Computed values

Formula & Space group & Functional & Bulk modulus B [GPa] \\
\hline
AgZn2Ga & R3m & PET-MAD-S 1.6 (machine-learned potential) & 81 \\